DFT results

With MS-PBEl, we obtain for Sc₄SSe₃Te₂ (R3m) a calculated band gap E_g of 0.77 eV. Calculations on LiAcPb2Se4 (I4/mmm) with SevenNet-l3i5 (machine-learned potential) yield an enthalpy of formation of -1.13 eV per atom. Calculations on Zn₃AuPd₂ (P4/mmm) ((001) in-plane biaxial strain of +1.5%) with HSE06 yield a lowest zone-center optical phonon frequency (negative if imaginary) of 63.43 cm^-1. With r²SCAN, we obtain for TaTiC (I4₁md) a 300 K lattice-scattering resistivity in the basal plane of 29.55 μΩ-cm, a 300 K lattice-scattering resistivity along c of 31.11 μΩ-cm, an electron-phonon coupling strength λ of 0.405 and an electronic mean free path at room temperature of 4.566 nm.